DFT results

We ran r2SCAN on an O atom (bonded to 2 In and 2 Ga; 3.41 Å from the defect) at an O vacancy (charge +2; the missing O was bonded to 2 In and 1 Zn; nearest metals Zn at 2.1 Å, In at 2.2 Å, In at 2.4 Å, Ga at 3.1 Å and Ga at 3.4 Å) in amorphous form of InGaZnO$_{4}$ (remark: not checked against measurements; a learned potential made the glass; without the cell's charged background, about 0.2 eV higher per unit of positive charge; with the core hole its sign may differ) and found that its initial-state O 1s core-level binding energy shift relative to the O average in the defect-free film is 0.01 eV and its O 1s binding energy shift without final-state effects, relative to the same atom in the absence of the defect is 0.18 eV.